Task: estimate the DFT-HSE06 result for Li/B co-substituted wurtzite ZnO with cation-site fractions of 25% Li and 25% B (zero stress, one Zn24Li12B12O48 special quasirandom structure (SQS)) (remark: not checked against measurements).
Answer: lattice constant a 3.094 Å and c 4.977 Å

Task: estimate the DFT (LDA) result for TiO2:Sc,Ta (rutile, 1 Sc_Ti + 1 Ta_Ti in 8 f.u.) (lowest-energy arrangement identified, zero stress, space group Cm (No. 8), axes of the ideal rutile cell with a ≤ b) (remark: not checked against measurements; functionals give different space groups).
Answer: a 4.598 Å, b 4.598 Å, lattice constant c 2.966 Å, volume per f.u. 31.36 Å3 and largest absolute difference between a cell angle and 90° 0.5 °

Task: estimate the DFT-PBEsol result for polar o-Hf0.5Zr0.5O2 with 6.25% of the cations replaced by Gd and 1.56% of the O sites left vacant as compensation ((111)-oriented film at -1% biaxial strain, single Hf15Zr15Gd2O63 special quasirandom structure) (remark: not checked against measurements).
Answer: lattice constant a 5.230 Å, lattice parameter b 5.038 Å and c 5.081 Å

Task: estimate the r2SCAN+rVV10 result for AlN in the flat-layer P6_3/mmc-type hexagonal structure (planarity imposed), 41.7% of cation sites occupied by Sc (wz (0001) in-plane lattice, ε∥ = -3%, 1 SQS, Al28Sc20N48) (remark: not checked against measurements).
Answer: lattice constant a 3.209 Å and c 4.633 Å

Q: What does DFT (LDA) give for Mg/Ta co-doped zinc-blende AlN (8.33% Mg and 4.17% Ta, as fractions of cation sites) (zero stress, one Al42Mg4Ta2N48 special quasirandom structure (SQS)) (remark: not checked against measurements)?
A: The lattice constant a is 4.388 Å.

Task: estimate the DFT (LDA) result for rock salt Al0.75Sc0.25N with Lu on 2.08% of the cation sites (stress-free, one quasi-random Al35Sc12LuN48 cell) (remark: not checked against measurements).
Answer: lattice constant a 4.154 Å

Task: estimate the DFT-r2SCAN result for polar orthorhombic (Pca21) ZrO2 with Y on 18.8% of the cation sites and compensating vacancies on 4.69% of the O sites (stress-free, one quasi-random Zr26Y6O61 cell) (remark: the polar phase is strongly distorted; a more distorted form of the stress-free polar phase is lower).
Answer: lattice constant a 5.258 Å, lattice parameter b 5.139 Å and c 5.175 Å

Q: What does DFT (LDA) give for polar o-HfO2 with 12.5% of the cations replaced by Bi and 3.12% of the O sites left vacant as compensation (zero stress, one Hf28Bi4O62 special quasirandom structure (SQS)) (remark: not checked against measurements)?
A: The lattice constant a is 5.257 Å, the lattice parameter b is 5.032 Å and the c is 5.055 Å.

Task: estimate the r2SCAN+rVV10 result for polar orthorhombic (Pca21) ZrO2 with Ga on 3.12% of the cation sites and Ta on 3.12% of the cation sites (stress-free, one quasi-random Zr30GaTaO64 cell) (remark: not checked against measurements).
Answer: lattice constant a 5.270 Å, lattice parameter b 5.048 Å and c 5.073 Å

Task: estimate the DFT (LDA) result for Mg/Hf co-substituted wurtzite GaN with cation-site fractions of 25% Mg and 25% Hf (zero stress, one Ga24Mg12Hf12N48 special quasirandom structure (SQS)) (remark: not checked against measurements).
Answer: lattice constant a 3.312 Å and c 5.141 Å

Q: What does r2SCAN+rVV10 give for polar o-ZrO2 co-doped on the cation sublattice with Sc (3.12%) and Ta (3.12%) (zero stress, one Zr30ScTaO64 special quasirandom structure (SQS)) (remark: not checked against measurements)?
A: The lattice constant a is 5.264 Å, the lattice parameter b is 5.053 Å and the c is 5.076 Å.

Task: estimate the DFT (LDA) result for polar orthorhombic (Pca21) ZrO2 with Ge on 6.25% of the cation sites ((111) film at 0% biaxial strain, one quasi-random Zr30Ge2O64 cell) (remark: not checked against measurements).
Answer: lattice constant a 5.237 Å, lattice parameter b 4.988 Å and c 5.010 Å

Q: What does DFT (LDA) give for perovskite SrTiO3 with 1 Ta for Ti and 1 N for O in 8 formula units (lowest arrangement found, stress-free, space group P1, pseudocubic axes a ≤ b ≤ c) (remark: not checked against measurements)?
A: The a is 3.851 Å, the b is 3.851 Å, the lattice constant c is 3.916 Å, the volume per f.u. is 58.07 Å3 and the mean interoctahedral B–X–B bond angle is 169.4 °.

Q: What does DFT-r2SCAN give for La-doped wurtzite Al0.83Sc0.17N with La on 8.33% of cation sites (zero stress, one Al36Sc8La4N48 special quasirandom structure (SQS)) (remark: not checked against measurements)?
A: The lattice constant a is 3.261 Å and the c is 5.101 Å.

Q: What does DFT-r2SCAN give for cubic zincblende Al0.75Sc0.25N having O on 6.25% of its anion sites and compensating vacancies on 2.08% of its cation sites (zero stress, one Al35Sc12N45O3 special quasirandom structure (SQS)) (remark: not checked against measurements)?
A: The lattice constant a is 4.494 Å.

Task: estimate the r2SCAN+rVV10 result for polar orthorhombic (Pca21) HfO2 (-2% biaxial strain in the (111) plane of the film) (remark: not checked against measurements).
Answer: lattice constant a 5.183 Å, lattice parameter b 4.982 Å and c 5.011 Å

Task: estimate the DFT-PBEsol result for wurtzite Al0.75Sc0.25N:Zn (12.5% of cation sites) with compensating N vacancies (4.17% of N sites) (zero stress, one Al30Sc12Zn6N46 special quasirandom structure (SQS)) (remark: not checked against measurements).
Answer: lattice constant a 3.263 Å and c 4.987 Å

Task: estimate the DFT-PBEsol result for polar orthorhombic (Pca21) ZrO2 with Ga on 12.5% of the cation sites and compensating vacancies on 3.12% of the O sites (stress-free, one quasi-random Zr28Ga4O62 cell) (remark: not checked against measurements; the polar phase is strongly distorted).
Answer: lattice constant a 5.249 Å, lattice parameter b 5.036 Å and c 5.068 Å

Q: What does DFT (LDA) give for layered hexagonal (held flat) AlN with Sc on 8.33% of the cation sites (clamped to the wurtzite phase's (0001) plane at 0% biaxial strain, one quasi-random Al44Sc4N48 cell) (remark: not checked against measurements)?
A: The lattice constant a is 3.125 Å and the c is 4.361 Å.

Task: estimate the DFT-r2SCAN result for Mg/Ta co-substituted wurtzite AlN with cation-site fractions of 25% Mg and 12.5% Ta ((0001)-oriented film at -3% biaxial strain, single Al30Mg12Ta6N48 special quasirandom structure) (remark: not checked against measurements).
Answer: lattice constant a 3.125 Å and c 5.190 Å

Task: estimate the DFT-r2SCAN result for Ca/Ta co-doped zinc-blende AlN (25% Ca and 12.5% Ta, as fractions of cation sites) (zero stress, one Al30Ca12Ta6N48 special quasirandom structure (SQS)) (remark: not checked against measurements).
Answer: lattice constant a 4.632 Å

Q: What does DFT (LDA) give for AlN in the flat-layer P6_3/mmc-type hexagonal structure (planarity imposed), 8.33% of cation sites occupied by La (wz (0001) in-plane lattice, ε∥ = +1%, 1 SQS, Al44La4N48) (remark: not checked against measurements)?
A: The lattice constant a is 3.193 Å and the c is 4.548 Å.

Task: estimate the DFT (LDA) result for Ca/Zr co-substituted wurtzite AlN with cation-site fractions of 16.7% Ca and 16.7% Zr ((0001)-oriented film at -2% biaxial strain, single Al32Ca8Zr8N48 special quasirandom structure) (remark: not checked against measurements).
Answer: lattice constant a 3.219 Å and c 5.200 Å

Task: estimate the DFT-PBEsol result for perovskite SrTiO3 with 4 Ca for Sr in 8 formula units (one quasi-random cell, (001) film clamped to the lattice of LaNiO3, space group Pm, pseudocubic axes a ≤ b) (remark: not checked against measurements; for one orientation of the dopants).
Answer: a 3.796 Å, b 3.796 Å, lattice constant c 3.928 Å and volume per f.u. 56.59 Å3

Q: What does r2SCAN+rVV10 give for layered hexagonal (held flat) GaN with Gd on 8.33% of the cation sites (clamped to the wurtzite phase's (0001) plane at -2% biaxial strain, one quasi-random Ga44Gd4N48 cell) (remark: not checked against measurements)?
A: The lattice constant a is 3.170 Å and the c is 5.650 Å.

Q: What does r2SCAN+rVV10 give for polar orthorhombic ZrO2 with Ce substituting for 25% of the cations (zero stress, one Zr24Ce8O64 special quasirandom structure (SQS)) (remark: the polar phase is strongly distorted)?
A: The lattice constant a is 5.328 Å, the lattice parameter b is 5.173 Å and the c is 5.196 Å.

Task: estimate the DFT-r2SCAN result for Mo3TlTe3 [P6_3/m, hexagonal] (remark: without dispersion, so weakly bound layers or chains may lie too far apart).
Answer: a 9.703 Å and lattice constant c 4.593 Å
In experiments on it, a = 9.44, c = 4.59 Å.

Task: estimate the DFT-r2SCAN result for Zn/Nb co-doped zinc-blende GaN (4.17% Zn and 2.08% Nb, as fractions of cation sites) (zero stress, one Ga45Zn2NbN48 special quasirandom structure (SQS)) (remark: not checked against measurements).
Answer: lattice constant a 4.512 Å

Q: What does DFT-PBEsol give for cation-deficient wurtzite Al0.75Sc0.25N with 2.08% of cation sites vacant to compensate Zr on 6.25% of cation sites ((0001)-oriented film at -3% biaxial strain, single Al32Sc12Zr3N48 special quasirandom structure) (remark: not checked against measurements)?
A: The lattice constant a is 3.185 Å and the c is 5.090 Å.

Task: estimate the DFT (LDA) result for Al-doped anatase TiO2 with 2 Al substituting for Ti and 1 oxygen vacancy per 8 formula units (lowest arrangement found, (001) film at 0% biaxial strain, space group P-1, the ideal anatase cell's axes a ≤ b) (remark: not checked against measurements; the anatase cell is partly reconstructed; its symmetry isn't settled).
Answer: a 3.392 Å, b 3.578 Å, lattice constant c 10.212 Å, volume per f.u. 30.12 Å3 and largest absolute difference between a cell angle and 90° 13.0 °

Q: What does DFT (LDA) give for Be/Sn co-substituted wurtzite AlN with cation-site fractions of 25% Be and 25% Sn (zero stress, one Al24Be12Sn12N48 special quasirandom structure (SQS)) (remark: not checked against measurements)?
A: The lattice constant a is 3.120 Å and the c is 4.999 Å.

Q: What does DFT-r2SCAN give for wurtzite-type GaN doped with zinc on 8.33% of the cation sites and oxygen on 8.33% of the anion sites (zero stress, one Ga44Zn4N44O4 special quasirandom structure (SQS)) (remark: not checked against measurements)?
A: The lattice constant a is 3.190 Å and the c is 5.191 Å.